Simulation summary

With rev-vdW-DF2, we obtain for Sb(S) in tetragonal FeS (P4/nmm, #129) (dopant: Sb, 25%) an electronic DOS in a window of about ±0.4 eV centered on the Fermi energy of 0.848 states/eV per atom. Calculations on hexagonal AgZr5Sb3 (P6_3/mcm, #193) with MS2 yield an electronic DOS in a window of about ±0.4 eV centered on the Fermi energy of 0.627 states/eV per atom. Calculations on a neutral Pt vacancy (next to 6 Te) in mitrofanovite Pt3Te4 (R-3m) (28-atom cell) with GGA-PBE yield an electronic DOS in a window of about ±0.4 eV centered on the Fermi energy of 0.481 states/eV per atom. Calculations on C15b Laves phase SnCu4Mg with GGA-PBEsol yield an electronic DOS in a window of about ±0.4 eV centered on the Fermi energy of 0.194 states/eV per atom.